RPBE on r2SCAN geometries run on Ir_Zr substitutional defect in amorphous Zr41Si11N48, site average (remark: not checked against measurements; a learned potential made the glass; some hops don't start from their lowest state; other atoms move most in some hops; sites were chosen for an easy hop of the host's atom) finished: barrier to hop into a neighbouring Zr vacancy = 1.53 eV
DFT (r2SCAN) run on Rh_Zr substitutional defect in amorphous Zr41Si11N48, site average (remark: not checked against measurements; a learned potential made the glass; some hops don't start from their lowest state; sites were chosen for an easy hop of the host's atom) finished: barrier to hop into a neighbouring Zr vacancy = 1.25 eV
PBEsol on r2SCAN geometries run on Au_Zr substitutional defect in amorphous Zr61Ni39, site average (remark: not checked against measurements; a learned potential made the glass; only 1 site gave a value; sites were chosen for an easy hop of the host's atom) finished: barrier to hop into a neighbouring Zr vacancy = 1.72 eV